According to HSE06 hybrid DFT, In4 S1 Sb4 Zn1 in R3m has a calculated direct gap Eg,dir of 0.261 eV.
According to r2SCAN meta-GGA, F6 Sn1 Sr1 in R-3m has a calculated direct gap Eg,dir of 5.814 eV.
According to HSE06+D3, Ga1 In1 Se1 Te1 in P3m1 (-0.5% (0001) biaxial strain) has a calculated direct gap Eg,dir of 0.953 eV, a strain energy per atom of 0.548 meV/atom and a ⟨σ∥⟩ (tension positive) of -0.363 GPa.
According to HSE06 hybrid DFT, β-Ge3N4 in P63/m has a calculated direct gap Eg,dir of 3.720 eV.
According to DD-r2SCANH, Au1 Cs1 Se3 in C2/c (shear strain of +3.6% between the [001] and [010] directions) has a calculated direct gap Eg,dir of 1.992 eV.
At the GGA-PBEsol level, Ga1 In2 N5 Sc2 in R-3m shows a calculated direct gap Eg,dir of 1.747 eV.
According to evGW@r2SCAN, Si3 Sn1 in P3m1 (-3% strain applied along the [0001] axis) has a calculated direct gap Eg,dir of 0.643 eV.
At the TPSSh level, AlBP2 in P-4m2 shows a calculated direct gap Eg,dir of 1.428 eV.